Computed values

hydroxylated (101) face of α-cristobalite SiO$_2$ with 4.9 OH nm⁻² present as single silanols, band of the O-H stretch of weakly hydrogen-bonded OH bonded to Si (2 modes per cell) at the reacting site before the step O-H* + HfCl4 → O-HfCl3* + HCl, supercell cross-section 1.6 nm² | r2SCAN+rVV10 (remark: not checked against measurements) | IR intensity per cell with the field normal to the surface 36 km/mol
clean Si(001)-(2×1) surface, band of the bend of SiH bonded to two Si and Sn (the higher in wavenumber of 2 such; one mode per cell) at the reacting site after the step SiH4(g) → SiH3* + H* (at the two atoms of one dimer (bare Si and bare Sn)), supercell cross-section 2.4 nm² | PBEsol (remark: not checked against measurements; the product may have lower forms) | IR intensity per cell with the field normal to the surface 0.0 km/mol